Computed values

| Formula | Space group | Method | Remark | Result |
|---|---|---|---|---|
| Mg7Ir2Au2 | P-1 | r²SCAN | - | resistivity times mean free path along worst axis 21.5 ×10⁻¹⁶ Ω m² |
| PdSeBr2 | #2 | r2SCAN+rVV10 | - | energy above hull 8 meV/atom; cohesive energy 2.87 eV/atom; density 5.64 g/cm³ |
| Sb3SeS3 | #2 | r2SCAN+rVV10 | metallic, and in good metals electrons carry most of the heat | bulk over shear modulus 1.76; longitudinal sound speed 2.52 km/s; transverse sound speed 1.43 km/s; mean sound speed 1.59 km/s; Debye temperature 157 K; minimum lattice thermal conductivity 0.33 W/(m K) |
| IrPt3Sn4 | #10 | r²SCAN | - | resistivity times mean free path along worst axis 16.8 ×10⁻¹⁶ Ω m² |